Relaxed structures from a DFT study of Sn on Hf's site next to interstitial N in HfO2 (P21/c)

They can include metastable forms, forms that only their symmetry keeps from distorting, and reference structures, such as a clean host or a free molecule. Many lattices were held, and may come from another functional. Learned potentials proposed many of the starting structures, and made any amorphous part.

A supercell with the defect (47 Hf, 1 N, 96 O and 1 Sn atoms, charge +2, net moment 1 μB), relaxed in HSE06:
145
Lattice="-4.2489 10.3633 -5.2169 4.2489 10.3633 5.2169 11.0918 -5.1816 -5.2374" pbc="T T T"
Hf 7.598 5.474 -8.939
O 6.146 6.558 -7.959
O 6.566 3.924 -7.716
O 6.652 9.042 -7.73
O 3.362 6.047 -7.052
O 8.504 6.045 -7.115
O 8.508 11.238 -7.048
O 8.405 0.712 -6.94
Hf 5.094 10.166 -6.758
Hf 5.056 4.958 -6.726
Hf 7.351 2.39 -6.354
Hf 2.253 7.563 -6.368
Hf 7.304 7.564 -6.321
O 9.053 -1.774 -6.076
O 3.943 8.631 -6.056
O 3.888 3.47 -6.016
O 9.025 3.533 -5.983
O 9.02 8.641 -6.036
O -1.175 8.638 -5.921
O 5.745 1.27 -5.358
O 10.843 1.255 -5.363
O 10.826 -3.921 -5.339
O 5.734 6.438 -5.346
O 10.853 6.429 -5.331
O 0.646 6.453 -5.346
O 0.637 11.621 -5.336
O 5.746 11.626 -5.337
O 6.216 3.919 -5.115
O 1.194 9.143 -5.147
O 6.228 9.101 -5.118
O 8.054 6.862 -4.469
O 8.048 1.75 -4.437
O 2.911 6.92 -4.424
O -2.149 11.975 -4.441
O 2.941 12.115 -4.413
O 8.08 12.053 -4.448
Hf 9.737 -2.342 -4.161
Hf 4.671 2.788 -4.157
Hf -0.142 7.957 -4.203
Hf 9.766 2.812 -4.135
O -2.141 7.075 -4.051
Hf 4.657 7.983 -4.142
Hf 9.722 7.971 -4.147
Hf -0.468 13.156 -4.138
Hf 4.662 13.19 -4.138
Hf 9.745 13.179 -4.143
Hf 6.882 0.234 -3.73
Hf 11.99 0.205 -3.705
Hf 1.809 5.354 -3.683
Hf 6.865 5.381 -3.701
Hf 11.994 5.395 -3.691
Hf 1.802 10.63 -3.692
Hf 6.868 10.576 -3.705
Hf 6.862 15.756 -3.717
Hf 11.916 10.443 -3.639
O 8.599 -0.836 -3.447
O 3.496 4.292 -3.407
O 8.589 4.306 -3.402
O -1.853 9.136 -3.363
O 3.479 9.501 -3.424
O 8.583 9.479 -3.41
O 3.464 14.696 -3.389
O 8.568 14.67 -3.44
N -2.495 7.959 -3.105
O 10.42 11.702 -2.759
O 5.302 1.321 -2.737
O 10.438 1.336 -2.732
O 0.24 6.517 -2.731
O 5.302 6.507 -2.734
O 10.422 6.521 -2.732
O 0.166 11.672 -2.721
O 5.303 11.699 -2.731
O 5.302 16.879 -2.73
O 5.791 -1.334 -2.526
O 0.669 3.827 -2.507
O 5.793 3.837 -2.498
O 10.908 3.847 -2.515
O 5.782 9.025 -2.508
O 10.889 9.022 -2.517
O 0.609 9.06 -2.547
O 0.671 14.198 -2.487
O 5.777 14.216 -2.51
O 2.508 0.867 -1.828
O 7.619 0.879 -1.823
O 2.509 6.029 -1.801
O 12.711 6.023 -1.804
O 7.622 6.071 -1.829
O 2.491 11.235 -1.801
O 7.612 11.245 -1.827
O 2.473 16.445 -1.727
Hf 4.229 -0.195 -1.563
Hf -0.894 4.955 -1.515
Hf 4.23 4.953 -1.518
Hf 9.329 4.968 -1.54
Hf 4.226 10.146 -1.533
Hf 9.312 10.162 -1.522
Hf -0.88 15.329 -1.531
Hf 4.212 15.332 -1.539
Hf -0.864 10.197 -1.44
Hf 1.328 2.361 -1.09
Hf 6.452 2.381 -1.094
Hf 11.563 2.37 -1.103
Hf 1.335 7.54 -1.078
Hf 11.545 7.546 -1.085
Hf 6.442 7.555 -1.092
Hf 1.339 12.75 -1.073
Hf 6.432 12.74 -1.096
Sn 1.329 18.012 -1.146
O 3.033 3.447 -0.792
O 13.298 3.439 -0.824
O 8.152 3.481 -0.79
O 3.033 8.64 -0.826
O 8.144 8.662 -0.794
O 3.047 13.817 -0.81
O 4.876 6.439 -0.126
O 9.979 6.436 -0.123
O 4.864 11.633 -0.118
O -0.044 16.818 -0.102
O 0.246 3.918 0.113
O 5.341 3.929 0.121
O 10.476 3.921 0.095
O 0.262 9.112 0.108
O 5.338 9.116 0.101
O 10.466 9.11 0.087
O 0.209 14.265 0.128
O 5.349 14.302 0.099
O 0.264 19.481 0.105
O 2.063 6.893 0.783
O 7.174 6.9 0.805
O 12.277 6.921 0.795
O 2.054 12.115 0.83
O 7.191 12.068 0.779
Hf 3.778 7.976 1.054
Hf 8.899 7.984 1.072
Hf 3.795 13.169 1.076
Hf 5.993 5.404 1.522
Hf 6.014 10.586 1.505
O 2.642 14.754 1.749
O 2.607 4.283 1.819
O 2.631 9.502 1.799
O 7.705 9.464 1.829
O 4.421 6.506 2.463
O 4.444 11.682 2.497
O 4.924 9.011 2.709
Hf 3.335 10.149 3.68
